Simulation summary

crystal	system	theory	net spin population (α − β) on the first reactant moiety
the reactant complex of the gas-phase ligand exchange MoHCl3 + AlH3 → MoH2Cl2 + AlH2Cl	triplet	ωB97X-D3(BJ)	1.93